DFT results

- 1T-hafnium disulphide, point defect F_i, growth conditions chosen to minimise the dopant's formation energy, F chemical potential -3.88 eV referenced to the element: r2SCAN+rVV10 with HSE06 band edges (remark: a lower state may be missing; not checked against measurements) defect formation energy at the valence band maximum (q = +1) 1.47 eV, defect formation energy at the valence band maximum (q = -1) 2.66 eV, E_form (E_F at midgap) 1.73 eV
- elementary step SiHN(CH3)2* + * → N(CH3)2* + SiH* on Si-terminated Mo5Si3(110): rev-vdW-DF2 breaking N-Si bond distance at the TS 2.54 angstrom, TS imaginary mode frequency with a frozen slab (absolute value) 172 cm-1, net Bader charge on the adsorbate in the activated complex -0.59 e, ZPE difference between transition state and initial state -0.05 eV